First-principles data

compound & space group & system & theory & remark & result \\
\hline
monoclinic hafnium(IV) oxide & P2$_{1}$/c & Ru in an interstitial position (Ru$_{i}$), charge +3, spin 1/2, about Ci symmetry, nucleus: Ru with 6 O at 1.98 to 2.18 Å and 2 Hf at 2.58 Å, part of the defect and with the most spin & PBEsol on HSE06 geometries & - & local spin population from Voronoi analysis 0.701 electrons \\
decomposition of surface-bound SiHCl$_{3}$ to surface-bound SiCl$_{3}$ and hydrogen adatom on W(110) & - & - & optB88-vdW//rev-vdW-DF2 & the same calculation in rev-vdW-DF2 missed its lab check; it probably has a faster way to split; the saddle is mainly another motion than the bond's breaking & energy barrier for the surface reaction from the adsorbed initial state 0.11 eV; apparent activation energy relative to the gas-phase reactant -0.47 eV \\